Calculated properties

Ca7 Mo8 O32 Sn1 (I-4), element: Sn by r2SCAN, harmonic -> one-dimensional root-mean-square displacement of tin at 298 K from r2SCAN 0.143 Å